Computed values

compound; symmetry; theory; density of states within about 0.2 eV of the Fermi level [states/eV per atom]
Cd₂Hg₃S₂Te₃; Imm2; DFT (PBEsol); 0.399